Calculated properties

| Formula | Space group | Case | Theory | Remark | Result |
|---|---|---|---|---|---|
| LiTcO₄ (lithium pertechnetate) | Cmcm, No. 63 | - | DFT-HSE06 | doubtful: two programs disagree under PBEsol | formation enthalpy -1.68 eV per atom |
| MgZr₂Pt₉ | P4/mmm, No. 123 | +2% (110) biaxial strain | DFT-r2SCAN | - | electronic density of states near the Fermi level (within about 0.4 eV) 0.538 states/eV per atom; strain energy 15.43 meV per atom; mean in-plane stress σ_∥ (positive = tensile) 7.517 GPa |